Simulation summary

compound; symmetry; case; method; remark; result
Zr_Ru in a-Ru72B28; -; averaged over sites; r2SCAN; "not checked against measurements; a learned potential made the glass; some hops don't start from their lowest state; only 1 site gave a value; sites were chosen for an easy hop of the host's atom"; "E_bind to an adjacent Ru vacancy (> 0 for attraction) 0.11 eV; Em (hop into adjacent Ru vacancy) 0.08 eV"
parallel-plate capacitor of wurtzite-type Ga0.67Sc0.33N(0001) with both Au(111) plates grounded; -; 8 cation monolayers, alloy ordered with zigzag chains of the minor cation, misfit taken up by straining the fcc Au, atomically abrupt interfaces, no domain walls, numbering starts at the interface with negative polarization charge; r2SCAN+rVV10; not checked against measurements; "out-of-plane polar shift between the cation and anion sublattices at cation layer 1 0.54 angstrom; out-of-plane polar shift between the cation and anion sublattices at cation layer 2 0.56 angstrom; out-of-plane polar shift between the cation and anion sublattices at cation layer 3 0.57 angstrom; out-of-plane polar shift between the cation and anion sublattices at cation layer 4 0.56 angstrom; out-of-plane polar shift between the cation and anion sublattices at cation layer 5 0.56 angstrom; out-of-plane polar shift between the cation and anion sublattices at cation layer 6 0.56 angstrom"
gas-phase dissociation SiCpF2⁻ → SiCpF⁻ (rearranged) + F; -; -; ωB97M-V//ωB97X-D3(BJ); not checked against measurements; dissociation energy D_0 6.52 eV
a-Ga-Zn-O (cation ratio Ga:Zn = 1:1); -; "Zn atom (bonded to 4 O; to 5 O without the defect; 3.42 Å from the defect) at interstitial H (charge -1; as H on metal; nearest metals Zn at 1.7 Å, Zn at 1.7 Å, Ga at 2.6 Å, Ga at 3.0 Å and Zn at 3.4 Å)"; r2SCAN; "such values missed their lab check; a learned potential made the glass; the structure isn't a minimum in HSE06; usually not the lowest form at this charge"; "electric quadrupole interaction constant C_Q(⁶⁷Zn) 25.6 MHz; EFG tensor asymmetry 0.42"
aqueous oxidation of the Si-Si bond of SiH2F-SiH3 (a silicon cluster model) by peracetic acid with HF; -; microsolvated by 3 additional waters, 1 M etchant with its components preassociated, oxidation via a stepwise route; ωB97M-V/SMD//B3LYP-D4; this method missed its lab check; "ΔG of the reactant complex vs. separated reactants (25 °C) 18.2 kJ/mol; Gibbs free energy change for forming the intermediate adduct from the separated reactants at 25 °C 37.6 kJ/mol; relative free energy ΔG of transition state 2 (3 H transfers accompanying Si–O formation and rupture of Si–Si and O–O) at 25 °C with the separated reactants taken as zero 78.8 kJ/mol; relative Gibbs energy of the post-reaction complex (25 °C, separated reactants as zero) -519.3 kJ/mol"
CCH2NH2/CoSi2(110) with mixed Co/Si termination; -; -; optB88-vdW//rev-vdW-DF2; the same calculation in rev-vdW-DF2 missed its lab check; formation energy w.r.t. CH4(g) + NH3(g) + H2(g) 2.02 eV
baddeleyite (O2Zr); -; O vacancy next to La on the Zr site, charge -2, spin 1/2, on the O site with 3 Zr at a mean 2.09 Å, about C1 symmetry, nucleus: Zr with 6 O at 2.05 to 2.35 Å, 3.31 Å from the atom with the most spin; HSE06; "not checked against measurements; the sign means little, as η is near 1"; "e²qQ/h (⁹¹Zr) 30.9 MHz; asymmetry parameter of the electric-field-gradient (EFG) tensor 0.91"
adlayer of CO on aluminum-terminated ZrAl3(110) with the D0₂₃ structure; -; surface cell area 1.47 nm²; rev-vdW-DF2; "not checked against measurements; at best metastable in rev-vdW-DF2; a forced packing, past saturation"; "average chemisorption or physisorption energy per adsorbate at 14.3 per nm², negative if bound -0.55 eV; average chemisorption or physisorption energy per adsorbate at 16.3 per nm², negative if bound -0.40 eV"
Zn2SnO4 (P4122) with Ta replacing 6.25% of the Zn atoms, i.e. 1.5×10²¹ Ta atoms per cm³; -; periodic supercell, dopant charge state q = 0, site next to 6 O, undoped r2SCAN cell parameters, site point group 1, SOC not included; LAK on r2SCAN geometries; "not checked against measurements; its carriers are neither clearly free nor bound"; "theoretical mean position of the second-lowest majority-spin-channel impurity band within the gap with respect to the valence-band top 1.88 eV; theoretical lower band edge of the next-to-lowest majority-spin impurity band in the gap, above EV 1.53 eV; theoretical upper edge of the second-lowest majority-channel impurity band within the gap, above the valence-band edge 1.97 eV; occupancy of the second-lowest majority-spin band of impurity states in the forbidden gap 100 %; Ta weight of the second-lowest majority-spin in-gap impurity band 9 %; share of the second-lowest majority-spin intragap impurity band carried by the host atoms adjacent to the Ta dopant 33 %"
layered hexagonal (held flat) AlN with Mg on 25% of the cation sites and Hf on 25% of the cation sites, with the dopants filling whole columns along c; -; Al24Mg12Hf12N48 supercell, zero stress; PBEsol; not checked against measurements; total energy difference with respect to the wurtzite phase 30.1 meV per formula unit
excess boron atom in a-Ru50Ta50; -; in one cell, at the highest saddle of the easiest endless path, with nearby atoms Ru 1.97, Ru 2.00, Ru 2.00, Ta 2.25, Ru 2.51 Å away, without zero-point energy; RPBE on rescaled r2SCAN geometries; "not checked against measurements; a learned potential made the glass"; "apparent activation energy of permeation per atom, α-rhombohedral B reference 0.84 eV; activation barrier for diffusion 2.14 eV"
In-Ga-Zn oxide (amorphous, 2:3:1 metal atomic ratio); -; "Ga atom (neighbours O at 1.82, 1.85, 1.88 and 1.88 Å; nearest metal Ga at 3.06 Å; 2.41 Å from the defect) at interstitial H (charge +1; as a hydroxyl; nearest metals Ga at 2.4 Å, Ga at 2.6 Å, In at 2.7 Å, Ga at 2.8 Å and Ga at 3.0 Å)"; r2SCAN; "not checked against measurements; a learned potential made the glass; without the cell's charged background, about 0.2 eV higher per unit of positive charge; with the core hole its sign may differ"; "ΔEB(Ga 1s, initial state) with respect to the pristine-film Ga average 0.30 eV; Ga 1s binding energy shift in the initial-state approximation, relative to the same atom without the defect 0.27 eV"
Al2MgO4 spinel; -; Sn on the Mg site; DD-RSH-CAM; -; "zero-phonon energy for hole capture at a centre of charge +1 5.67 eV; lattice reorganization energy λ (h⁺ capture, initial q = +1) 1.45 eV; mean phonon energy ħω for hole capture at q = +1 89 meV; lower-bound Huang-Rhys factor for capture of a hole by the defect with charge +1 16.4; classical hole capture barrier (q = +1) 3.05 eV; emission maximum assuming radiative hole capture by a center of charge +1 4.21 eV"
alpha-quartz GeO2; P3121; Al on the Ge site, net spin moment: 2 μB for charge +1, 1 μB for charge 0, metastable defect configuration for charge 0; DD-r2SCAN + one-dimensional multiphonon theory with HSE06 coupling; "the carrier changes its orbital on the way; from an extrapolated curve; near or past the s-wave limit, so it only shows fast capture; such values missed their lab check badly, and real capture can be far faster"; σp (direct multiphonon, 300 K, q = 0) 6.3e-15 cm²
a-In-Ga-O (cation ratio In:Ga = 3:1); -; "O atom (neighbours Ga at 1.86 Å (which has 4 O), In at 2.05 Å (4 O), In at 2.37 Å (6 O); 2.42 Å from the defect) at an O vacancy (charge 0; the missing O was bonded to 2 In and 1 Ga; nearest metals In at 1.6 Å, Ga at 1.6 Å, In at 2.3 Å, In at 3.2 Å and Ga at 3.5 Å), smeared by 1 eV, energy axis anchored to the peak position measured for ZnO"; r2SCAN with a full core hole; "such values missed their lab check; a learned potential made the glass"; "O K-edge absorption onset at a cross section of 0.25 Mb 530.89 eV; centroid energy of the O K-edge absorption spectrum between 528 and 548 eV 538.45 eV; E_peak (O K-edge XAS, peak 1 of 4) 531.8 eV; O K-edge absorption peak energy (2nd of 4 peaks) 534.1 eV; E_peak (O K-edge absorption, peak 3 of 4) 537.3 eV; E_peak (O K-edge XAS, peak 4 of 4) 540.4 eV"
AlRh; Pm-3m; He hopping between interstitial positions; r2SCAN; not checked against measurements; "classical energy barrier to three-dimensional migration (no ZPE) 0.49 eV; ZPE-corrected migration barrier for 3D diffusion 0.42 eV"
Zn-doped GaSb (F-43m, 6.25% of Ga sites substituted, 1.1×10²¹ cm⁻³); -; neutral dopant repeated periodically, cell clamped at the dopant-free r2SCAN+rVV10 lattice, SO coupling ignored; r2SCAN; not checked against measurements; hole Fermi energy (Ev − EF) with the acceptors replaced by host atoms and their holes compensated by jellium 0.385 eV
aqueous reaction NH2OH + H15FOSi10 (SMILES O[Si]1(F)[SiH]2[SiH2][SiH]3[SiH2][SiH]([SiH2]2)[SiH2][SiH]1[SiH2]3) → H18FNO2Si10 (SMILES NO[Si](O)(F)[SiH]1[SiH2][SiH]2[SiH2][SiH2][SiH2][SiH]([SiH2]2)[SiH2]1); -; 1 M in pure H2O, no dissociation, no explicit solvent waters; ωB97M-V/C-PCM//B3LYP-D4; checked against only a few measurements; ΔrG(25 °C) -64.3 kJ/mol
BiSbTe3; P2/m; Sc on the Sb site, atomically ordered alloy; r2SCAN+rVV10 with HSE06 band edges; this method missed its lab check; only stable charge state 0.00 e
single Ta adatom at an A step (with a square microfacet) of Os(0001); -; -; PBEsol; the same calculation in r2SCAN+rVV10 missed its lab check on barriers; "energy barrier for adatom hops across the upper terrace 0.594 eV; edge-diffusion activation barrier at the lower step edge (hop mechanism) 1.222 eV; E_hop for descent over the step (from the upper edge) 1.270 eV; step-edge (Ehrlich–Schwoebel) barrier for interlayer hopping, descent saddle minus terrace saddle 0.820 eV; activation energy for step descent via the exchange mechanism, starting at the upper edge 0.934 eV; additional step-edge barrier for exchange descent, taken as descent saddle energy minus terrace saddle energy 0.484 eV"
(100) germanium with a 2×1 dimer reconstruction and every dimer atom singly H-terminated; -; "etch step F2(g) → F (on a further Ge) + F (on the site's own Ge), with none of the surface's bonds parted, though Ge-Ge is stretched to 3.0 Å (the first reaction of F2 near the Ge-Ge back bond of (*Ge)2GeF2; once the site has reacted with 1 HF), 1.28 nm² surface cell"; r2SCAN+rVV10; "this method missed its lab check on barriers; another bond may react more easily; no saddle was found"; activation energy barrier with the start of the path taken as zero 0.00 eV
Nb; Im-3m; free-standing 1.17 nm thick (110) film, 5 atomic layers, with 6.4 H atoms/nm² adsorbed in an ordered layer on the top face, 300 K, current along [001]; r2SCAN; not checked against measurements; "ballistic Landauer conductance per width 22.5 G₀/nm; G_ballistic/A 1.49 ×10¹⁵ S/m²; bulk-normalized ballistic conductance per area 0.779; conductivity relative to bulk at the same constant relaxation time 0.681; ballistic conductance normalised by that of the bare film for the same transport direction 0.902"
non-crystalline Hf2Si2O5N2; -; reaction Hf-O + HBr → Hf-Br + H-O of one molecule with one Hf-O bond, at one 2.02 Å bond picked for a low transition state, with the attacked Hf bonded to 3 O and 2 N, and the leaving O to 1 Si and 1 Hf at an angle of 104° to the bond, before the molecule comes; r2SCAN+rVV10; a learned potential made the glass; "net Bader charge of the hafnium atom under attack 2.54 e; atoms-in-molecules (AIM) net charge of the leaving oxygen -1.48 e"
C-doped InAlP2 (P4̅m2), 1.56% C_P, 3.4×10²⁰ cm⁻³; -; ordered alloy supercell, periodic charge-neutral doping, pristine r2SCAN lattice constants, SOC not included; LAK on r2SCAN geometries; the same calculation in HSE06 missed its lab check; "theoretical ΔEg (undoped host, same hole density, jellium background) 0.013 eV; Drude effective mass of the pure host with as many valence-band holes on a homogeneous negative background 0.637 m₀; unscreened Drude plasma frequency of the pure host with equivalent jellium-compensated hole doping 0.858 eV"